DFT results

Compound & Symmetry & Functional & Remark & Heat of formation [eV/atom] \\
\hline
hexagonal TiPtIn & #189 & LAK & doubtful: it includes the strain energy of another functional's geometry & -0.63 \\
orthorhombic ScInSe$_3$ & #36 & r2SCAN+D3(BJ) & - & -1.27 \\
orthorhombic Ta$_2$Rh$_3$ & #43 & PET-OMat-S (machine-learned potential) & - & -0.47 \\
ZrNbFe2As2 & Pmn21 & DFT (LDA) & doubtful: it includes the strain energy of another functional's geometry & -0.78 \\
InBi & P-6m2 & optPBE-vdW & doubtful: it includes the strain energy of another functional's geometry & 0.07 \\
monoclinic Zr$_4$Fe$_2$Pt$_2$Sb$_3$As & #5 & DFT (r2SCAN) & - & -0.84 \\
rhombohedral InGa$_4$As$_2$Sb$_3$ & #160 & DFT (PBEsol) & - & -0.16 \\
tetragonal NbRuPt$_2$ & #123 & MACE-MPA-0 (machine-learned potential) & - & -0.52 \\
monoclinic NaAlSe$_2$ & #12 & DFT (r2SCAN) & - & -1.20 \\
orthorhombic Ce$_4$Cu$_3$PtIn$_2$ & #38 & PET-OMat-S (machine-learned potential) & - & -0.45 \\
Hf3Ru4Al & Pmmm & MACE-MPA-0 (machine-learned potential) & - & -0.80 \\
rhombohedral CdIn$_4$As$_4$Se & #160 & DFT (LDA) & doubtful: it includes the strain energy of another functional's geometry & -0.25 \\